Calculated properties

Li5AgCu (Imm2) by HISS → density of states within about 0.2 eV of the Fermi energy 0.296 states/eV per atom
SrPt2AlGe (P4/nmm) by r2SCAN meta-GGA → density of states within about 0.2 eV of the Fermi energy 0.562 states/eV per atom
BaY2S2 (I4/mmm) by DFT (PBEsol) → density of states within about 0.2 eV of the Fermi energy 0.837 states/eV per atom
Co4Al3Si (R3), +3.6% shear, axes [1-100] and [0001] by DFT (PBEsol) → density of states within about 0.2 eV of the Fermi energy 0.826 states/eV per atom, strain-induced change in total energy 4.388 meV/atom, τ 3.412 GPa